r²SCAN+rVV10 on rescaled PBEsol geometries gives the [010] step on the (100) surface of cubic Pt [Fm3̄m, #225] (not reconstructed, height of one monolayer) (remark: this method missed its lab check) an E_step per unit length (extrapolated to L → ∞ from terrace widths L = 5.9–13.7 Å) of 51.4 meV/Å.